{"compound": "RbKCl2", "space_group": "Fm-3m", "method": "DFT (LDA)", "hole effective mass m_h* harmonically averaged over directions [m_e]": 1.410}
{"compound": "Cs3Ag2I", "space_group": "C2/c", "method": "DFT-PBEsol", "hole effective mass m_h* harmonically averaged over directions [m_e]": 0.811}
{"compound": "Na3Li2SbO5", "space_group": "Cm, monoclinic", "method": "AM05", "remark": "doubtful", "hole effective mass m_h* harmonically averaged over directions [m_e]": 3.944}
{"compound": "AgCNTe", "space_group": "Pnnm, orthorhombic", "method": "DFT-PBEsol", "hole effective mass m_h* harmonically averaged over directions [m_e]": 0.414}
{"compound": "LiBaAlF6", "space_group": "P312, trigonal", "method": "DFT (r2SCAN)", "remark": "doubtful", "hole effective mass m_h* harmonically averaged over directions [m_e]": 3.211}
{"compound": "Sn3PtS8", "space_group": "P-3m1, trigonal", "method": "rVV10", "hole effective mass m_h* harmonically averaged over directions [m_e]": 0.437, "Voigt–Reuss–Hill shear modulus [GPa]": 24.32, "E_VRH [GPa]": 60.91, "elastic stiffness c11 [GPa]": 133.9, "elastic stiffness c12 [GPa]": 36.40, "elastic stiffness c13 [GPa]": 19.91}
{"compound": "TlZnCl3", "space_group": "C2/m, monoclinic", "method": "DFT-PBEsol", "hole effective mass m_h* harmonically averaged over directions [m_e]": 1.078, "Voigt–Reuss–Hill shear modulus [GPa]": 5.90, "E_VRH [GPa]": 15.53, "Hill-averaged Poisson ratio": 0.315, "aggregate compressional wave velocity V_P [km s⁻¹]": 2.182}
{"compound": "Rb3LuF6", "space_group": "C2/m, monoclinic", "method": "DFT-PBEsol", "remark": "doubtful", "hole effective mass m_h* harmonically averaged over directions [m_e]": 8.636}
{"compound": "Cd2Zn3S3Se2", "space_group": "Imm2", "method": "DFT-PBEsol", "hole effective mass m_h* harmonically averaged over directions [m_e]": 0.287, "Voigt–Reuss–Hill shear modulus [GPa]": 24.30, "E_VRH [GPa]": 64.94, "Hill-averaged Poisson ratio": 0.336, "aggregate compressional wave velocity V_P [km s⁻¹]": 4.450}
{"compound": "SrPb2F6", "space_group": "Immm, orthorhombic", "method": "HLE16", "remark": "doubtful", "hole effective mass m_h* harmonically averaged over directions [m_e]": 4.582}
{"compound": "BeHgS2", "space_group": "R3m, rhombohedral", "method": "DFT (LDA)", "hole effective mass m_h* harmonically averaged over directions [m_e]": 0.295}
{"compound": "RbK4F5", "space_group": "C2/m, monoclinic", "method": "DFT (LDA)", "remark": "doubtful", "hole effective mass m_h* harmonically averaged over directions [m_e]": 2.619}
{"compound": "N2SI2", "space_group": "P21/c, monoclinic", "system": "isolated sheet, 2-layer stack", "method": "r2SCAN+D3(BJ)", "hole effective mass m_h* harmonically averaged over directions [m_e]": 0.810}
{"compound": "Mg3ZnGe2O8", "space_group": "R-3m, rhombohedral", "method": "DFT-PBEsol", "remark": "doubtful", "hole effective mass m_h* harmonically averaged over directions [m_e]": 1.379}
{"compound": "Ba2CaGeTe4", "space_group": "P2/m, monoclinic", "method": "DFT (r2SCAN)", "hole effective mass m_h* harmonically averaged over directions [m_e]": 0.499}
{"compound": "Ag2CdSiS3Se", "space_group": "Cm", "method": "WC", "hole effective mass m_h* harmonically averaged over directions [m_e]": 0.798}
{"compound": "Tl2HgSe2", "space_group": "Pbam", "method": "r2SCAN+rVV10", "hole effective mass m_h* harmonically averaged over directions [m_e]": 1.034}
{"compound": "Mo2S2SeTe", "space_group": "Pm", "method": "DFT (LDA)", "hole effective mass m_h* harmonically averaged over directions [m_e]": 1.132}
{"compound": "SrCdAsI", "space_group": "R-3m, rhombohedral", "method": "r2SCAN+D3(BJ)", "hole effective mass m_h* harmonically averaged over directions [m_e]": 0.338}
{"compound": "sodium tin tribromide", "space_group": "Cmc21, orthorhombic", "system": "isolated sheet, 2-layer stack", "method": "rVV10", "hole effective mass m_h* harmonically averaged over directions [m_e]": 1.053}
{"compound": "MgZnAg4Si2S8", "space_group": "Amm2", "method": "DFT-PBEsol", "remark": "doubtful", "hole effective mass m_h* harmonically averaged over directions [m_e]": 1.045}
{"compound": "MnC2O6", "space_group": "R-3, rhombohedral", "system": "isolated sheet, 4-layer stack", "method": "DFT (r2SCAN)", "remark": "doubtful", "hole effective mass m_h* harmonically averaged over directions [m_e]": 1.342}
{"compound": "CuSnSbSe3", "space_group": "P21/m", "method": "DFT (r2SCAN)", "hole effective mass m_h* harmonically averaged over directions [m_e]": 0.256}
{"compound": "Y2BiCu3O6", "space_group": "C2/m, monoclinic", "method": "DFT (LDA)", "hole effective mass m_h* harmonically averaged over directions [m_e]": 1.833}